α-cristobalite SiO2(101) slab bearing 4.9 single silanols (≡Si-OH) per square nanometer of surface, band of the bend of OH bonded to Si (mixed with the Si-O stretch of OH bonded to Si; motion of the slab's own bonds; the higher in wavenumber of 2 such; one mode per cell) at the reacting site after the step O-HfCl3* + iPrOH → O-HfCl2(OiPr)* + HCl (earlier: HfCl4 binds at O-H and loses Cl as HCl), 1.6 nm² cell by PBEsol (remark: not checked against measurements; another conformer than in r2SCAN+rVV10; the product may have lower forms; rough, from few k-points) → per-cell infrared absorption intensity summed over x and y in the surface plane 44 km/mol